DFT results

- AcPd4H6 (space group P1): DFT-r2SCAN lowest volume plasmon energy Ep 21.16 eV, spectral extent of optical hyperbolicity 0.07 eV
- MgCd3O4 (space group No. 47), Gd_Cd center, 2t (x, y, z) = (0.5, 0.5, 0.24), at the chemical potentials giving its lowest formation energy: r²SCAN with HSE06 band edges (remark: further charges may be stable; Its formation energy is below zero at every Fermi level, so either the crystal takes up this defect in bulk, or a competing phase that would limit it isn't listed) charge-state +1 formation energy (EF at the VB maximum) -1.52 eV, charge-state 0 formation energy (EF at the VB maximum) -0.23 eV
- amorphous Ge49Sb18Se33: r²SCAN with HSE06's shift (remark: a learned potential made the glass; this method failed a lab check: Tauc gap, between like materials) calculated Tauc gap 0.417 eV
- SrCa2Ge6 (space group P6/mmm): DFT-r2SCAN visible light transmittance of a 10 nm film 39 %